Simulation summary

Formula & System & Method & Remark & Result \\
\hline
individual Ru adatom on Co(0001) at +3% (tensile) in-plane biaxial strain & - & r2SCAN+rVV10 & this method missed its lab check on metal adatoms & adsorption energy relative to the free atom (negative = bound) -4.963 eV \\
non-crystalline InGaZnO4 formed by cooling at 270 kelvin per picosecond & Ga atom (with a share of the trapped electrons; neighbours O at 1.87, 1.89 and 1.96 Å; nearest metal In at 2.71 Å; 1.67 Å from the defect) at an O vacancy (charge 0; the missing O was bonded to 1 In and 2 Ga; nearest metals Ga at 1.7 Å, In at 2.0 Å, Ga at 2.1 Å, Ga at 3.0 Å and Zn at 3.3 Å) & LAK ΔSCF on r2SCAN geometries & not checked against measurements; a learned potential made the glass & XPS chemical shift ΔEb of the Ga 2p level relative to its mean in the defect-free film -0.81 eV \\
low quartz (SiO2) & Se-for-O substitution (SeO), net spin 2 μB at charge +2 and 1 μB at charge +1, in a metastable form at charge +1 & DD-r2SCAN & the spin is unsure; such values missed their lab check & vertical emission energy for recombination of a conduction band electron with the defect in charge state +2 6.23 eV; E_opt (vertical), electron photoionization to the conduction band from charge +1 8.43 eV; vertical emission energy for radiative hole capture at charge state +1 2.15 eV; vertical optical ionization energy, hole to the valence band, initial charge state +2 4.35 eV \\
bare monoclinic HfO2(-111) & etch step *Hf + *OH + HBr(g) → *Hf-Br + H2O(g) (HBr turning OH into H2O; once the site has reacted with 1 HBr), 1.31 nm² cell & r2SCAN+rVV10 & not checked against measurements & pre-reaction adsorption energy, negative for a bound state -0.51 eV; energy of reaction from the isolated reactants to the adsorbed products, without desorption -0.92 eV \\
aqueous complex formation ([Ni(H2O)6]^2+ + C5H7O2^- = [Ni(C5H7O2)(H2O)4]^+ + 2 H2O) & ligand, in any protonation state: acetylacetonate & LC-ωPBE-D3(BJ)/SMD//B3LYP-D4 with no outer waters & the same calculation in ωB97M-V/SMD missed its lab check; the method's mean absolute error on like measurements is 8.8 log units & log₁₀ K_bind (25 °C) 17.3 \\
Al(CH3)3I on the (321) surface of molybdenum & - & RPBE//rev-vdW-DF2 & the same calculation in rev-vdW-DF2 missed its lab check; some starts fell apart, so it may be short-lived & ΔE_form (ref. Al(s), CH4(g), HI(g), H2(g)) -0.08 eV \\
otherwise hydrogen-covered (000-1) face of 4H-SiC with bilayer steps & reaction SiCl3CH3(g) → SiCl2CH3* + Cl* (dissociative adsorption; SiCl2CH3 goes to the C atom and Cl to the Si atom) at an atom of a step's edge and the lower terrace's nearest (bare Si and bare C), 2.62 nm² cell & r2SCAN+rVV10 & not checked against measurements & adsorption energy prior to reaction, negative for binding -0.51 eV; reaction energy ΔE, separated reactants → product -0.96 eV \\
Al–CH3CH(CH2)CH3 bond scission in Al(CH3CH(CH2)CH3)(Me-amd)* yielding Al(Me-amd)* + CH3CH(CH2)CH3* on RhAl(110) with Al/Rh termination & Me-amd: N,N'-dimethylacetamidinate & harmonic transition-state theory on r2SCAN+rVV10//rev-vdW-DF2 & the same calculation in rev-vdW-DF2 missed its lab check on barriers & log₁₀ of the forward rate constant kf (s⁻¹) at 200 °C 8.0; log₁₀ of the forward rate constant kf (s⁻¹) at 300 °C 9.0; log₁₀ of the forward rate constant kf (s⁻¹) at 400 °C 9.8; base-10 logarithm of the per-site reverse rate constant in s⁻¹ at 300 °C and unit coverages 8.0 \\
free pair of neutral yttrium and antimony atoms & lowest electronic state found, relative to the separate atoms & scalar-relativistic r2SCAN & not checked against measurements & interaction energy at a separation of 0.3 Å 11591.6 eV; interaction energy at a separation of 0.35 Å 7957.7 eV; interaction energy at a separation of 0.4 Å 5481.4 eV; interaction energy at a separation of 0.45 Å 3899.2 eV; interaction energy at a separation of 0.5 Å 2876.3 eV; interaction energy at a separation of 0.6 Å 1669.3 eV \\
SiCl3I(ads) → SiCl2I(ads) + Cl(ads) on Si-terminated Mo3Si(110) & - & RPBE//rev-vdW-DF2 & DFT didn't follow the whole path & saddle-point energy with respect to the gaseous reactant 0.54 eV \\
ring-C6 adsorbed on Al/Co-terminated CoAl(110) & ring-C6: a ring of bare carbon atoms & RPBE//rev-vdW-DF2 & the same calculation in rev-vdW-DF2 missed its lab check & ΔE_form (ref. CH4(g) and H2(g)) 13.46 eV \\
polar orthorhombic (Pca21) ZrO2 with Sr on 3.12% of the cation sites and compensating vacancies on 1.56% of the O sites & stress-free, one quasi-random Zr31SrO63 cell, uniform polarization reversal through the tetragonal structure & LDA & the same calculation in r2SCAN+rVV10 missed its lab check; real films switch at far lower fields & intrinsic coercive field from the maximum slope of the switching path, forward 7.5 MV/cm; intrinsic switching field from the maximum slope of the energy path, backward 6.4 MV/cm \\
amorphous Al2O3 with 7.2 OH per nm² & isopropoxodimethylaluminium adsorbed on a full inhibitor layer of acetic acid (bound by AcOH + OH* → C2H3O2* + H2O; 5.4 per nm²), less one molecule per cell,, 1.11 nm² cell & transition-state theory on HSE06-D3(BJ)//r2SCAN+rVV10 & not checked against measurements; one patch of a glass that a learned potential made; the reference layer relaxed to a lower form; the slab has a lower form; with estimated vibrations & Arrhenius Ea for molecular desorption at 250 °C 1.57 eV; base-10 logarithm of the rate constant for desorption of the intact molecule in s⁻¹ at 150 °C 2.7; base-10 logarithm of the rate constant for desorption of the intact molecule in s⁻¹ at 250 °C 6.3; base-10 logarithm of the rate constant for desorption of the intact molecule in s⁻¹ at 350 °C 8.7 \\
Hf(OEt)4 adsorbed on bare β-Mo2N(001) & coverage 0.69 per nm², intact & rev-vdW-DF2 & the surface is metastable, as it has a lower form & length of the shortest adsorbate-to-surface O-Mo bond 2.16 Å \\
loss of one H atom from adsorbed AlH3 to the W(110) surface, leaving AlH2* and H* & - & rev-vdW-DF2 & - & transition-state Al–H bond length for the bond being broken 1.93 Å; TS imaginary mode frequency with a frozen slab (absolute value) 270 cm-1; net Bader charge of the adsorbate at the transition state -0.20 e; zero-point vibrational energy correction to the forward reaction barrier -0.04 eV \\
5-layer stack of WSe2 in AbA BcB CaC AbA BaB stacking & sites lettered from the bottom, anions in capitals & r2SCAN+rVV10 & not checked against measurements & energy of the valence band top at the Gamma point measured from the vacuum level above -5.103 eV; layer-resolved VBM weight (layer 1, numbered bottom to top) 1 %; layer-resolved VBM weight (layer 2, numbered bottom to top) 10 %; layer-resolved VBM weight (layer 3, numbered bottom to top) 33 %; layer-resolved VBM weight (layer 4, numbered bottom to top) 43 %; layer-resolved VBM weight (layer 5, numbered bottom to top) 12 % \\